transition-state theory on r2SCAN+rVV10 predicts that the reaction Si-Si + HF → Si-F + H-Si of one molecule with one Si-Si bond in hydrogenated amorphous silicon carbide (SiC:H) with 42% H (modelled as Si40C44H60) (at one 2.47 Å bond picked for a low transition state, with the attacked Si bonded to 3 C and 1 Si, and the leaving Si to 3 C and 1 Si at angles of 101°, 110° and 119° to the bond) (remark: not checked against measurements; the glass is a bond-switching model; other bonds change too; no tunnelling or back reaction) has a log10 prefactor (s⁻¹, incl. ZPE term, 900 °C) of 13.5.
transition-state theory on r2SCAN+rVV10 predicts that the reaction Si-CH3 + CH3OH → Si-OCH3 + CH4 of one molecule with one Si-CH3 bond in methyl-terminated OSG (SiCOH) with Me/Si ≈ 0.67 (Si₂₇C₁₈O₄₅H₅₄ cell) (at one 1.84 Å bond picked for a low transition state and for a low product, with the attacked Si bonded to 3 O and 1 C, and the leaving C to 3 H and 1 Si at angles of 109°, 112° and 112° to the bond) (remark: not checked against measurements; the glass is a bond-switching model; no tunnelling or back reaction) has a log10 prefactor (s⁻¹, incl. ZPE term, 900 °C) of 12.7.
transition-state theory on r2SCAN+rVV10 predicts that the reaction Si-C + H2S → Si-SH + H-C of one molecule with one Si-C bond in hydrogenated amorphous SiCN with 39 atomic percent hydrogen (simulated as Si₃₆N₂₂C₂₈H₅₄) (single representative site, bond length 1.85 Å, nearest neighbors 1 H, 1 N and 2 C for the attacked Si and 1 H and 3 Si for the leaving C, whose other bonds lie at 106°, 110° and 116° to the breaking bond) (remark: not checked against measurements; the glass is a bond-switching model; rough, as the saddle's unstable mode wasn't resolved; no tunnelling or back reaction) has a log10 prefactor (s⁻¹, incl. ZPE term, 25 °C) of 12.8, a log10 rate coefficient (s⁻¹, molecule already at the bond, 400 °C) of -11.0, a log₁₀ k_eff (effective rate per bond in s⁻¹, equilibrium with 1 bar gas, 400 °C) of -17.4, a log10 prefactor (s⁻¹, incl. ZPE term, 400 °C) of 12.5, a log10 rate coefficient (s⁻¹, molecule already at the bond, 900 °C) of -1.0 and a log₁₀ k_eff (effective rate per bond in s⁻¹, equilibrium with 1 bar gas, 900 °C) of -7.7.